Calculations on n-type conduction in wurtz-kesterite SnCdAg2S4 with r2SCAN + spin-orbit coupling yield a thermoelectric power at room temperature and a carrier density of 1e+18 cm⁻³ of -250 uV/K, a thermoelectric power at room temperature and a carrier density of 1e+19 cm⁻³ of -93 uV/K and a thermoelectric power at room temperature and a carrier density of 1e+20 cm⁻³ of -27 uV/K.

Calculations on n-type conduction in CdBiS2Br (space group C2/m, monoclinic) with HSE06 + spin-orbit coupling yield a thermoelectric power at room temperature and a carrier density of 1e+18 cm⁻³ of -511 uV/K, a thermoelectric power at room temperature and a carrier density of 1e+19 cm⁻³ of -315 uV/K, a thermoelectric power at room temperature and a carrier density of 1e+20 cm⁻³ of -144 uV/K and a thermoelectric power at room temperature and a carrier density of 1e+21 cm⁻³ of -25 uV/K.

With HSE06 + spin-orbit coupling, we obtain for hole carriers in silver diphosphide (space group P2_1/c, monoclinic) a thermoelectric power at room temperature and a carrier density of 1e+18 cm⁻³ of 400 uV/K, a thermoelectric power at room temperature and a carrier density of 1e+19 cm⁻³ of 209 uV/K, a thermoelectric power at room temperature and a carrier density of 1e+20 cm⁻³ of 81 uV/K and a thermoelectric power at room temperature and a carrier density of 1e+21 cm⁻³ of 40 uV/K.

Calculations on n-type conduction in LuHCl (space group R-3m, rhombohedral) with r2SCAN + spin-orbit coupling (remark: The undoped crystal's own electrons and holes change the coefficient by 10 μV/K or more up to 10²¹ per cm³ at 300 K, up to 10²¹ at 600 K and up to 10²¹ at 900 K, and the second set's often at heavier doping and lower temperature too. Those values hang on the overlap, and on giving electrons and holes the same relaxation time. r2SCAN can close a real gap. HSE06 gives these bands no gap) yield a thermoelectric power at room temperature and a carrier density of 1e+18 cm⁻³ of -23 uV/K, a thermoelectric power at room temperature and a carrier density of 1e+19 cm⁻³ of -23 uV/K, a thermoelectric power at room temperature and a carrier density of 1e+20 cm⁻³ of -24 uV/K and a thermoelectric power at room temperature and a carrier density of 1e+21 cm⁻³ of -21 uV/K.

Calculations on n-type conduction in indium(II) oxide (space group I4/mmm, tetragonal) with r2SCAN + spin-orbit coupling yield a thermoelectric power at room temperature and a carrier density of 1e+18 cm⁻³ of -273 uV/K, a thermoelectric power at room temperature and a carrier density of 1e+19 cm⁻³ of -106 uV/K and a thermoelectric power at room temperature and a carrier density of 1e+20 cm⁻³ of -28 uV/K.

With r2SCAN + spin-orbit coupling, we obtain for electrons in Sc(NH3)Cl3 (space group P-1) (remark: The electrons are so heavy that they may hop rather than move in bands, which the calculation assumes) a thermoelectric power at room temperature and a carrier density of 1e+18 cm⁻³ of -712 uV/K, a thermoelectric power at room temperature and a carrier density of 1e+19 cm⁻³ of -514 uV/K, a thermoelectric power at room temperature and a carrier density of 1e+20 cm⁻³ of -316 uV/K and a thermoelectric power at room temperature and a carrier density of 1e+21 cm⁻³ of -122 uV/K.

Calculations on electrons in Ag2MgGeSe4 (space group I-4) with r2SCAN + spin-orbit coupling yield a thermoelectric power at room temperature and a carrier density of 1e+18 cm⁻³ of -247 uV/K, a thermoelectric power at room temperature and a carrier density of 1e+19 cm⁻³ of -91 uV/K and a thermoelectric power at room temperature and a carrier density of 1e+20 cm⁻³ of -29 uV/K.

Calculations on electrons in Cd2OTe (space group I-42d) with HSE06 + spin-orbit coupling yield a thermoelectric power at room temperature and a carrier density of 1e+18 cm⁻³ of -190 uV/K and a thermoelectric power at room temperature and a carrier density of 1e+19 cm⁻³ of -61 uV/K.

With r2SCAN + spin-orbit coupling, we obtain for n-type conduction in SnAuPr (space group P6_3mc, hexagonal) (remark: The undoped crystal's own electrons and holes change the coefficient by 10 μV/K or more up to 10²¹ per cm³ at 300 K, up to 10²¹ at 600 K and up to 10²¹ at 900 K, and the second set's often at heavier doping and lower temperature too. Those values hang on the overlap, and on giving electrons and holes the same relaxation time. r2SCAN can close a real gap. In the DFT code and without spin-orbit coupling, HSE06 gives these bands no gap) a thermoelectric power at room temperature and a carrier density of 1e+18 cm⁻³ of -19 uV/K, a thermoelectric power at room temperature and a carrier density of 1e+19 cm⁻³ of -20 uV/K, a thermoelectric power at room temperature and a carrier density of 1e+20 cm⁻³ of -26 uV/K and a thermoelectric power at room temperature and a carrier density of 1e+21 cm⁻³ of -42 uV/K.

Calculations on n-type conduction in hafnium(IV) sulfide (space group R-3m, rhombohedral) with HSE06 + spin-orbit coupling yield a thermoelectric power at room temperature and a carrier density of 1e+18 cm⁻³ of -539 uV/K, a thermoelectric power at room temperature and a carrier density of 1e+19 cm⁻³ of -342 uV/K, a thermoelectric power at room temperature and a carrier density of 1e+20 cm⁻³ of -159 uV/K and a thermoelectric power at room temperature and a carrier density of 1e+21 cm⁻³ of -44 uV/K.

With HSE06 + spin-orbit coupling, we obtain for n-type conduction in Nb2Mg2O7 (space group P-1, triclinic) a thermoelectric power at room temperature and a carrier density of 1e+18 cm⁻³ of -693 uV/K, a thermoelectric power at room temperature and a carrier density of 1e+19 cm⁻³ of -495 uV/K, a thermoelectric power at room temperature and a carrier density of 1e+20 cm⁻³ of -299 uV/K and a thermoelectric power at room temperature and a carrier density of 1e+21 cm⁻³ of -120 uV/K.

With HSE06 + spin-orbit coupling, we obtain for n-type conduction in Sr6TeSe5 (space group C2/m, monoclinic) a thermoelectric power at room temperature and a carrier density of 1e+18 cm⁻³ of -486 uV/K, a thermoelectric power at room temperature and a carrier density of 1e+19 cm⁻³ of -290 uV/K, a thermoelectric power at room temperature and a carrier density of 1e+20 cm⁻³ of -117 uV/K and a thermoelectric power at room temperature and a carrier density of 1e+21 cm⁻³ of -26 uV/K.